Calculated properties

| Compound | System | Method | Remark | Average in-plane stress σ_avg (> 0 for tension) [GPa] |
|---|---|---|---|---|
| perovskite cell of 8 SrTiO₃ units with 4 of its strontium atoms replaced by calcium | one quasi-random cell, (001) film at -1% biaxial strain, space group Pm | r2SCAN+rVV10 | not checked against measurements; for one orientation of the dopants | -2.5 |